Simulation summary

[HSE06 on r2SCAN geometries] amorphous InGaZnO4, In atom (with a share of the trapped electrons; neighbours O at 2.16, 2.23, 2.32 and 2.39 Å; nearest metal Ga at 3.30 Å; 3.45 Å from the defect) at interstitial H (charge -1; as a hydroxyl; nearest metals Ga at 2.4 Å, Ga at 2.5 Å, Ga at 2.7 Å, In at 2.8 Å and Ga at 2.9 Å) (remark: such values missed their lab check, which had only other elements; a learned potential made the glass; it may ionize in a larger cell; metals trap two of the electrons, and in HSE06 such forms are almost never as stable as charge +1): QCC C_Q for In-115 = -240 MHz, quadrupole asymmetry parameter η = 0.19
[HSE06 on r2SCAN geometries] amorphous indium gallium zinc oxide with an atomic ratio of In:Ga:Zn = 3:1:2, In atom (neighbours O at 2.10, 2.12, 2.17 and 2.33 Å; H at 1.85 Å; nearest metal In at 3.04 Å; 1.85 Å from the defect) at an O vacancy holding one H (charge +1; as H on metal; the missing O was bonded to 1 In and 3 Zn; nearest metals Zn at 2.0 Å, In at 2.1 Å, Zn at 2.4 Å, Zn at 2.5 Å and Zn at 3.4 Å) (remark: such values missed their lab check, which had only other elements; a learned potential made the glass): QCC C_Q for In-115 = 198 MHz, quadrupole asymmetry parameter η = 0.46